{"formula": "Si2N2O (amorphous, surface groups per nm²: 1.7 NH2, 3.4 OH, 3.4 NH)", "case": "etch step (*O)SiF3 + HF(g) + HF(g) → *OH + HF(g) + SiF4(g) (HF breaking the last Si-O back bond, with a second HF as the proton's relay; once the site has reacted with 2 HF; the site also has a dative bond to *NH2), Si site (starting bonds F 1.64, F 1.64, F 1.67, N 1.75, O 1.77 Å) whose 1.77 Å bond is broken, cell area 1.18 nm²", "xc": "HSE06-D3(BJ)//r2SCAN+rVV10", "remark": "r2SCAN+rVV10 missed its lab check on barriers; a higher saddle may lie on the way; its edge-sharing tetrahedra may be unusually reactive; one patch of a glass that a learned potential made; one site of one small amorphous model; the reference surface relaxed to a lower form; the relay never takes the proton; the surface is metastable, as it has a lower form", "ETS (relative to separated reactants) [eV]": 0.61}
{"formula": "Cl-terminated Si(100)-(2×1), one Cl per dimer atom", "case": "etch step (*Si)2SiCl2 + Br(g) → (*Si)SiBrCl2 + *Si• (Br• breaking the Si-Si back bond; once the site has reacted with 1 Cl2), 1.18 nm² slab cell", "xc": "HSE06-D3(BJ)//r2SCAN+rVV10 with a CCSD(T) cluster correction", "remark": "this method missed its lab check on barriers; includes the strain of a crowded layer; semilocal DFT tends to lower or remove radicals' barriers; the path was followed in a higher electronic state; without the halogen atom's spin-orbit coupling", "ETS relative to the separated reactants [eV]": 0.10}
{"formula": "amorphous SiOCN with 11 at.% H (Si40O40N18C10H14 model)", "case": "reaction Si-C + HBr → Si-Br + H-C of one molecule with one Si-C bond, typical-bond average, N = 3", "xc": "rev-vdW-DF2 on r2SCAN+rVV10 geometries", "remark": "barely checked against measurements; the glass is a bond-switching model; probably about 0.2 eV too low, to judge by coupled cluster on molecules; many such bonds gave no path; at some sites a higher saddle may lie on the way", "reaction barrier measured from the free molecule and the empty glass [eV]": 1.89, "Ea (from the molecule's lowest state next to the bond) [eV]": 2.47}
{"formula": "a-Hf2Si2O5N2", "case": "reaction Hf-O + H2 → Hf-H + H-O of one molecule with one Hf-O bond, single representative site, Hf-O length 2.33 Å, attacked Hf coordination 5 O + 2 N, leaving O coordination 1 Si + 2 Hf, angles at O of 87 and 108 deg to the bond", "xc": "r2SCAN+rVV10", "remark": "barely checked against measurements; a learned potential made the glass; probably about 0.2 eV too low, to judge by coupled cluster on molecules; the search is unsure in glasses with a metal; the attacked bond doesn't fully break", "reaction barrier measured from the free molecule and the empty glass [eV]": 1.70}
{"formula": "amorphous Si40C44H60 (SiC:H, [H] = 42 at.%)", "case": "reaction Si-H + H2S → Si-SH + H2 of one molecule with one Si-H bond, r(Si–H) = 1.49 Å, one bond selected for low ETS, attacked Si CN = 1 (H) + 3 (C), leaving H CN = 1 (Si)", "xc": "r2SCAN+rVV10", "remark": "barely checked against measurements; the glass is a bond-switching model; probably about 0.2 eV too low, to judge by coupled cluster on molecules", "reaction barrier measured from the free molecule and the empty glass [eV]": 1.46, "Ea (from the molecule's lowest state next to the bond) [eV]": 1.48}